Computed values

| compound | case | method | remark | core-level Si 2p3/2 binding-energy shift (relative to Si bonded to 3 O and C in gaseous SiPh(OMe)3) [eV] | initial-state part of the Si 2p3/2 shift (relative to Si bonded to 3 O and C in gaseous SiPh(OMe)3) [eV] | final-state (screening) part of the Si 2p3/2 shift (relative to Si bonded to 3 O and C in gaseous SiPh(OMe)3) [eV] |
|---|---|---|---|---|---|---|
| amorphous SiO2 surface with OH at an areal density of 4.1 nm⁻² | Si atom (in C8H11O2Si; bonded to 2 O and C, and to O of the surface) of the adsorbed product of the step O-H* + SiPh(OMe)3 → O-SiPh(OMe)2* + MeOH, coverage 0.69 per nm² | r2SCAN ΔSCF on r2SCAN+rVV10 geometries | not checked against measurements; one small patch, and a learned potential made the glass; the surface is metastable, as it has a lower form; the product may have lower forms | 0.67 | 1.27 | -0.60 |